Task: estimate the r2SCAN+rVV10 with HSE06 band edges result for substitutional Eu on the Cu site in CuAlTe2 (I-42d) (remark: further charges may be stable).
Answer: number of unpaired spins in charge state +1 7 and number of unpaired spins in charge state 0 8

Task: estimate the HSE result for substitutional Ba on the Hf site neighboring substitutional F on the O site in monoclinic HfO2 (remark: the host may rearrange around Ba_Hf–F_O(+2); a lower state of Ba_Hf–F_O(+2) may be missing; the host may rearrange around Ba_Hf(+1); a lower state of Ba_Hf(+1) may be missing).
Answer: complex binding energy (energy cost of separating the pair) for (Ba_Hf-F_O)^•• formed from Ba_Hf^• + F_O^• 0.44 eV